According to vdW-DF-cx, the (11-20) surface of BaGeF6 (barium hexafluorogermanate) [R-3m] (film thickness 11.2 Å) has an ionization potential of 9.07 eV. According to MS2, a sheet of MoSeTe [P3m1] (2 monolayers) (remark: doubtful) has an ionization potential of 5.67 eV. At the GGA-PBE level, the ScTlS2(11-20) surface [P63/mmc] (film thickness 3.8 Å) shows an ionization potential of 5.80 eV. At the DFT-LDA level, a sheet of 1T-HfSe2 [P-3m1] (1 layer) shows an ionization potential of 5.59 eV.